{"compound": "bare MgO(100)", "system": "ligand transfer O* + TaF5 → O-TaF4* + F*, which hands F to a top Mg atom (originally bonded to 5 O), 1.41 nm² cell", "method": "r2SCAN+rVV10", "zero-point energy correction to the pre-reaction adsorption energy [eV]": 0.03, "difference in zero-point vibrational energy between the product and the separated reactants [eV]": 0.03}
{"compound": "(101) face of alpha-cristobalite SiO2 carrying 4.9 hydroxyls per square nanometre as single silanols", "system": "Si atom (in a molecule with no bond to the surface; bonded to 3 O and C) of intact adsorbed Si(nPr)(OMe)3, coverage 0.61 × 10¹⁴ cm⁻²", "method": "PBEsol ΔSCF on r2SCAN+rVV10 geometries", "remark": "its lab check passed, but had no case like this", "Si 2p3/2 binding energy (referenced to the vacuum level of the adsorbate-free surface, calibrated to one measured line) [eV]": 107.95, "Si 2p3/2 CLS relative to the substrate component [eV]": -0.45}
{"compound": "4H-SiC", "space_group": "P63mc, No. 186", "system": "selenium incorporated on the carbon sublattice (Se_C), 4H polytype, charge +1, spin 1/2, on the hexagonal site of C, about Cs symmetry, nucleus: Se with 4 Si at 2.24 to 2.35 Å, part of the defect, 2.35 Å from the atom with the most spin", "method": "DD-PBE0 on HSE06 geometries", "Voronoi spin population of the atom [electrons]": 0.021}
{"compound": "gas-phase addition MoO2Cl2 + SiCl(CH3)3 → MoO(Si(CH3)3(O))Cl3", "method": "PW6B95-D3(BJ)//ωB97X-D3(BJ)", "remark": "not checked against measurements", "enthalpy barrier at 298 K with respect to the free reactants on the singlet potential energy surface [kJ/mol]": 78.2}
{"compound": "tetragonal (P42/nmc) Hf0.25Zr0.75O2 with Gd on 6.25% of the cation sites and compensating vacancies on 1.56% of the O sites", "system": "stress-free, one quasi-random Zr23Hf7Gd2O63 cell", "method": "LDA", "remark": "the same calculation in r2SCAN+rVV10 missed its lab check", "average low-frequency dielectric constant at constant strain": 41.0, "smallest principal value of ε_r^S (static)": 26.0, "middle principal static relative permittivity at fixed strain": 45.7, "greatest principal value of the static relative permittivity tensor at zero strain change": 51.2}
{"compound": "amorphous indium zinc oxide with an atomic In:Zn ratio of 1:2", "system": "Zn atom (bonded to 3 O; 3.92 Å from the defect) at an O vacancy (charge 0; the missing O was bonded to 2 In and 2 Zn; nearest metals Zn at 1.5 Å, Zn at 1.6 Å, In at 2.3 Å, In at 2.6 Å and Zn at 2.9 Å)", "method": "LAK on r2SCAN geometries", "remark": "such values missed their lab check; a learned potential made the glass", "⁶⁷Zn quadrupole coupling constant (C_Q) [MHz]": 52.8}
{"compound": "gaseous SiOI", "system": "name: iodooxosilicon", "method": "binary-encounter-Bethe (BEB) theory on Hartree-Fock orbitals with an ωB97M-V threshold", "remark": "this method missed its lab check", "maximum total electron ionization cross section σ_max [Å²]": 8.93}
{"compound": "gaseous MoCl2(CO)", "system": "name: carbonyldichloromolybdenum", "method": "G0W0@ωB97X-D3(BJ)//ωB97X-D3(BJ)", "remark": "not checked against measurements; a ground state's spin is unsure", "ionization energy of occupied level 7, counted from the highest, degenerate levels grouped [eV]": 12.2, "ionization energy of occupied level 8, counted from the highest, degenerate levels grouped [eV]": 12.5, "ionization energy of occupied level 9, counted from the highest, degenerate levels grouped [eV]": 13.0, "ionization energy of occupied level 10, counted from the highest, degenerate levels grouped [eV]": 13.1, "ionization energy of occupied level 11, counted from the highest, degenerate levels grouped [eV]": 13.5, "ionization energy of occupied level 12, counted from the highest, degenerate levels grouped [eV]": 16.5}
{"compound": "amorphous Ga-Zn oxide (Ga:Zn = 1:2)", "system": "O atom (neighbours Ga at 1.87 Å (which has 4 O), Zn at 1.98 Å (4 O), Zn at 2.00 Å (4 O), Zn at 2.09 Å (4 O)), defect-free, quenched sample 2, 1 eV broadening, energy scale calibrated to ZnO's measured peak", "method": "LAK with a full core hole on r2SCAN geometries", "remark": "such values missed their lab check; a learned potential made the glass", "leading-edge position of the O K-edge XAS at σ_abs = 0.25 Mb [eV]": 532.56, "O K-edge XAS centroid (528–548 eV) [eV]": 538.48, "oxygen K-shell absorption peak energy E_p (only peak) [eV]": 537.3}
{"compound": "a Ge dangling bond (backed by two Si and one Ge) near the interface of SiO2 on relaxed Si0.75Ge0.25(001)", "system": "0.9 Å into the Si0.75Ge0.25 from interface 1, total charge 0, reaction: Ge• + H2O → Ge-OH + H", "method": "r²SCAN", "remark": "one path at one site in one model; the released atom ends up bonded, not free; not checked against measurements", "barrier for the forward reaction [eV]": 0.80, "activation energy of the reverse reaction [eV]": 0.70, "ΔE = E_final − E_initial [eV]": 0.10}
{"compound": "interstitial O near the interface of amorphous Al2O3 on amorphous InGa3Zn2O8", "system": "0.2 Å into the amorphous InGa3Zn2O8 from interface 1, bonded to 1 O at charge +2, bonded to 2 Ga + 2 Zn at charge -2", "method": "TASK", "remark": "one site in one model; a metastable level in HSE06; the glass itself may hold the carrier; its depth differs with its charge; the same calculation in HSE06 missed its lab check", "(-1/-2) charge transition level above the a-InGa3Zn2O8 VBM [eV]": 0.79}
{"compound": "bare Cu(110) slab", "system": "C atom (in C2H6N; bonded to 3 H and N; one of 2 alike) of the adsorbed product of the step SiMe3(NMe2) → SiMe3* + NMe2*, coverage 0.93 × 10¹⁴ cm⁻²", "method": "RPBE ΔSCF on r2SCAN+rVV10 geometries", "remark": "not checked against measurements; the product may have lower forms", "core-level C 1s binding-energy shift (relative to C bonded to 3 H and N in gaseous SiMe3(NMe2), after adding the adsorbate-free surface's work function) [eV]": -1.91}
{"compound": "Ru", "space_group": "Fm-3m, No. 225", "system": "under (111)[-1-12] shear, all other stress components relaxed", "method": "r²SCAN", "interatomic distance of the Ru-Ru neighbours stretched most by the load at 0% strain in shear [Å]": 2.676, "interatomic distance of the Ru-Ru neighbours stretched most by the load at 1.4% strain in shear [Å]": 2.685, "interatomic distance of the Ru-Ru neighbours stretched most by the load at 3.5% strain in shear [Å]": 2.698, "interatomic distance of the Ru-Ru neighbours stretched most by the load at 7% strain in shear [Å]": 2.725}
{"compound": "surface reaction Ti(CH3)Cl3* + AlH2* ⟶ Ti(CH3)Cl2* + AlH2Cl* on the Al-terminated Al3Ti(110) slab", "method": "harmonic transition-state theory on RPBE//rev-vdW-DF2", "log10 of the site-normalized forward rate constant in s⁻¹ at unit coverages, 200 °C": 8.9, "log10 of the site-normalized forward rate constant in s⁻¹ at unit coverages, 300 °C": 9.5, "log10 of the site-normalized forward rate constant in s⁻¹ at unit coverages, 400 °C": 10.0, "log10 of the reverse reaction rate per site in s⁻¹ at unit coverages and 300 °C": 8.2}
{"compound": "amorphous gallium zinc oxide with an atomic Ga:Zn ratio of 5:1", "system": "O atom (bonded to 3 Ga; 2.60 Å from the defect) at interstitial H (charge -1; as a hydroxyl; nearest metals Ga at 2.4 Å, Ga at 2.5 Å, Ga at 2.6 Å, Ga at 3.1 Å and Ga at 3.2 Å)", "method": "r²SCAN", "remark": "not checked against measurements; a learned potential made the glass; metals trap two of the electrons; includes a lasting rearrangement of the glass; without the cell's charged background, about 0.2 eV higher per unit of positive charge; with the core hole its sign may differ", "initial-state O 1s core-level binding energy shift relative to the O average in the defect-free film [eV]": 0.44, "initial-state ΔBE(O 1s) vs. the same atom without the defect [eV]": 0.20}
{"compound": "a-In-Ga-Zn-O (In:Ga:Zn = 10:1:1) containing an F_i defect", "system": "site where it relaxes to a fluoride ion in charge state -1, F coordinated to two In atoms at 2.04 and 2.08 Å, E_F at the CBM, relative to ½F2", "method": "DD-PBE0", "remark": "a learned potential made the glass; not checked against measurements; one site in one model", "E_f (q = -1) [eV]": -3.28}
{"compound": "wurtzite ZnO", "space_group": "P63mc, No. 186", "system": "sulfur–nitrogen complex (S_O–N_O), charge +2, spin 1/2, about C1 symmetry, nucleus: O with 4 Zn at 1.96 to 1.99 Å, 3.05 Å from the atom with the most spin", "method": "HSE", "spin-up minus spin-down p occupation in the atom's PAW sphere [electrons]": 0.021}
{"compound": "the reaction H2O2* → OOH* + H* on Ir(111) precovered with 1.9 hfac per nm²", "system": "1.61 nm² cell, hfac: hexafluoroacetylacetonate", "method": "r2SCAN+rVV10//rev-vdW-DF2", "remark": "the same calculation in rev-vdW-DF2 missed its lab check on clean surfaces' barriers; the barrier may be far too high, as the path may not begin at the reactant's lowest pose; any barrier to entering the layer is left out; only an estimate, as no saddle converged; a reactant or product has no intact minimum; further bonds break past the saddle", "transition-state energy referenced to the vapour-phase reactant [eV]": -0.45}
{"compound": "Si–Ge bond oxidation by aqueous H2O2/HF in the SiH(GeH3)2-GeH3 cluster model of SiGe", "system": "3 additional explicit water molecules, 1 M preassociated etchant, stepwise oxidation", "method": "ωB97M-V/C-PCM//B3LYP-D4", "remark": "this method missed its lab check; ωB97M-V's barriers for Ge and SiGe are far above those from measured etch rates", "Gibbs free energy barrier at 25 °C (largest rise from the reactants or any preceding minimum) [kJ/mol]": 149.9, "log10 of the Eyring rate constant per bond (s⁻¹) at 25 °C and 1 M preassociated etchant": -13.5}
{"compound": "hydroxylated m-ZrO2(-111) with 4.5 bridging OH groups per nm²", "system": "reaction O-Zr(C5H5)(NMe2)2* → O-ZrH(C5H5)(NMe2)* + MeN=CH2 (β-hydride elimination; following O-H* + ZrCp(NMe2)3 → O-Zr(C5H5)(NMe2)2* + HNMe2; the grafted Zr is bonded to two O of the surface), periodic surface cell, 1.33 nm²", "method": "transition-state theory on HSE06-D3(BJ)//r2SCAN+rVV10", "remark": "not checked against measurements; a lower path may exist; the saddle may be that of another motion", "log10[k(100 °C)/s⁻¹]": -16.3, "log10[k(200 °C)/s⁻¹]": -9.9, "log10[k(300 °C)/s⁻¹]": -5.8, "log10[k(400 °C)/s⁻¹]": -2.9}
{"compound": "WC", "space_group": "P-6m2", "system": "free-standing 0.71 nm thick (0001) film, 5 atomic layers, both faces W-terminated, with 6.8 H atoms/nm² adsorbed in an ordered layer on the top face", "method": "RPBE on rescaled r2SCAN geometries", "remark": "this method missed its lab check on elements' work functions", "(Φ_top + Φ_bottom)/2 [eV]": 4.46}
{"compound": "reaction of SiH2I2 with SiH2Cl2 to form SiHCl2SiHI2 and H2 in the gas phase", "method": "transition-state theory with Eckart tunneling on PW6B95-D3(BJ)//ωB97X-D3(BJ)", "remark": "not checked against measurements", "log10 of the high-pressure-limit rate constant (cm³ molecule⁻¹ s⁻¹) at 100 °C": -49.2, "log10 of the high-pressure-limit rate constant (cm³ molecule⁻¹ s⁻¹) at 200 °C": -42.0, "log10 of the high-pressure-limit rate constant (cm³ molecule⁻¹ s⁻¹) at 300 °C": -37.2, "log10 of the high-pressure-limit rate constant (cm³ molecule⁻¹ s⁻¹) at 400 °C": -33.8}
{"compound": "α-PbO2-type TiO2 with 1 In for Ti and 1 Sb for Ti in 16 formula units", "system": "lowest arrangement found, stress-free", "method": "LDA", "remark": "the same calculation in r2SCAN+rVV10 missed its lab check; the rutile cell can't hold a distortion that may lower it; these methods wrongly put other TiO2 phases below rutile; the α-PbO2-type cell's phonons weren't tested", "ΔE_tot w.r.t. the rutile-type phase [meV per formula unit]": -31.0}
{"compound": "amorphous gallium zinc oxide with an atomic Ga:Zn ratio of 1:1", "system": "O atom (bonded to 1 Ga and 3 Zn; 3.34 Å from the defect) at an O vacancy holding one H (charge -1; as H on metal; the missing O was bonded to 2 Ga and 1 Zn; nearest metals Zn at 1.7 Å, Ga at 1.9 Å, Zn at 2.5 Å, Zn at 3.0 Å and Ga at 3.1 Å)", "method": "r²SCAN", "remark": "not checked against measurements; a learned potential made the glass; metals trap two of the electrons; includes a lasting rearrangement of the glass; without the cell's charged background, about 0.2 eV higher per unit of positive charge; with the core hole its sign may differ", "initial-state O 1s core-level binding energy shift relative to the O average in the defect-free film [eV]": 0.50, "initial-state ΔBE(O 1s) vs. the same atom without the defect [eV]": 0.08}
{"compound": "a 4-layer stack of GaSe in AbbA BccB CbbC BccB stacking", "system": "sites lettered from the bottom, anions in capitals", "method": "optB86b-vdW", "remark": "not checked against measurements", "VBM energy with the top-side vacuum level set to zero [eV]": -5.416, "conduction-band minimum (CBM) measured from the upper-surface vacuum level [eV]": -4.290}
{"compound": "HfO2:Ho (Pca2₁, 12.5% cation-site substitution, 3.12% of O sites vacant for charge balance)", "system": "zero stress, one Hf28Ho4O62 special quasirandom structure (SQS)", "method": "r2SCAN+rVV10", "ρ [g/cm³]": 10.192, "effective polar phonon frequency [cm-1]": 290}
{"compound": "entrance-channel complex of the gas-phase Hf(CH3O)3(OH) + H2O → Hf(CH3O)2(OH)2 + CH3OH protolysis", "system": "calculated as a singlet", "method": "ωB97X-D3(BJ)", "S − S(separated reactants) at 298 K and 1 bar [J/(mol K)]": -151.9, "sum of Hirshfeld charges on the atoms of the first reactant [e]": -0.16}
{"compound": "reaction MoO2(acac)2* + H* → MoO2(acac)* + Hacac* on Mo(321) precovered with 7.8 H per nm²", "system": "1.67 nm² cell, Hacac: acetylacetone (enol), acac: acetylacetonate", "method": "optB88-vdW//rev-vdW-DF2", "remark": "the same calculation in rev-vdW-DF2 missed its lab check on clean surfaces' barriers; the barrier may be far too high, as the path may not begin at the reactant's lowest pose; the clean surface was searched harder than the layer; DFT didn't follow the whole path; the clean surface's cell may differ in width; the clean surface's value is doubtful; it binds differently on the clean surface", "transition-state energy relative to that on the clean surface, both referenced to the gas phase [eV]": 0.56}
{"compound": "SiOₓ glass (x = 1.75, simulated as Si40O70)", "system": "one He atom, at one cell's bottleneck, in a ring of 7 Si and 7 O atoms, centred 2.07 Å from the nearest atom of the undisturbed glass, closest contact He to O 2.28 Å", "method": "r2SCAN on r2SCAN+rVV10 geometries", "remark": "not checked against measurements; the glass is a bond-switching model; a structure isn't fully relaxed", "bottleneck energy of the easiest diffusion path through the glass, relative to the most stable site [eV]": 0.42}
{"compound": "the reaction SiH3Cl* → SiH2Cl* + H* on Si-terminated NbSi2(10-12) precovered with 3.9 N(CH3)2 per nm²", "system": "1.53 nm² cell", "method": "r2SCAN+rVV10//rev-vdW-DF2", "remark": "the same calculation in rev-vdW-DF2 missed its lab check on clean surfaces' barriers; the layer rearranges into a higher form than its reference, and a lower one may exist; any barrier to entering the layer is left out", "transition-state energy referenced to the vapour-phase reactant [eV]": -0.16}
{"compound": "polar orthorhombic (Pca21) Hf0.5Zr0.5O2 with Mg on 6.25% of the cation sites and Ta on 12.5% of the cation sites", "system": "stress-free, one quasi-random Hf13Zr13Ta4Mg2O64 cell", "method": "r2SCAN+rVV10", "effective coordination number of Mg": 6.1, "average bond distance of Mg to its bonded neighbors [Å]": 2.146, "effective coordination number of O": 3.3, "average bond distance of O to its bonded neighbors [Å]": 2.118}
{"compound": "complexation reaction [RuO(OH)4] + C2H5NO2 ⇌ [RuO3(C2H5NO2)(H2O)] + H2O in aqueous medium", "system": "ligand, in any protonation state: glycinate", "method": "r2SCAN-D4/SMD//B3LYP-D4 with no outer waters", "remark": "not checked against measurements, and ωB97M-V/SMD's mean absolute error on binding constants is 9.3 log units", "log10(K_eq) at T = 25 °C": -0.8}